Simulation summary

When AlB2-type HfB₂ in P6/mmm (+1% uniaxial strain along [1-100]) is calculated with MACE-MPA-0 (machine-learned potential), the energy relative to the unstrained cell is 1.550 meV/atom and the uniaxial stress, positive in tension is 4.959 GPa. When CH₃PbNO in Pnma is calculated with rVV10, the mean electron effective mass is 0.82 m_e. When Au₂Pd₆V in C2/m is calculated with DFT-r2SCAN, the net magnetic moment is 0.2 μB/atom. When Ge₇C in Pm is calculated with SevenNet-0 (machine-learned potential) (remark: doubtful: it relaxed to a cell whose proportions differ from the given one's by over 8%), the bulk modulus is 57 GPa. When TaV2 in Cmmm (+1.6% uniaxial strain along [100]) is calculated with DFT-r2SCAN, the lattice constant a is 4.472 Å, the lattice constant b is 13.00 Å, the lattice constant c is 3.104 Å, the density is 10.41 g/cm³, the mean distance to the nearest neighbour is 2.602 Å and the shortest distance from Ta to its first shell of neighbours is 2.657 Å. When Au₂Pd₆Re in C2/m is calculated with DFT-r2SCAN, the volume is 15 Å³/atom. We ran DFT-PBEsol on LaCuSb in P63/mmc and found that its elastic constant C33 is 100.1 GPa, its elastic constant C44 is 59.56 GPa, its Poisson's ratio (Hill average) is 0.243, its longitudinal speed of sound in a polycrystal is 4.322 km/s, its transverse speed of sound in a polycrystal is 2.518 km/s and its elastic Debye temperature is 289.2 K. We ran DFT-PBEsol on SnPt₅Mg in P4/mmm (remark: without LO-TO splitting) and found that its highest zone-center phonon frequency is 285 cm-1. When B₆NAs₅ in Pmm2 is calculated with PET-OMat-S (machine-learned potential) (remark: without LO-TO splitting), the highest zone-center phonon frequency is 873 cm-1. When Mn2SnGe in I4mm (+3% biaxial strain in the (001) plane, other dimensions held) is calculated with DFT-HSE06, the calculated band gap is 0.0 eV. We ran DFT-r2SCAN on Nb3Ru5Ir4 in Pmmm and found that its formation energy is -0.4 eV/atom. When SrGeF₆ in R3̄ is calculated with DFT-r2SCAN, the volume is 15 Å³/atom.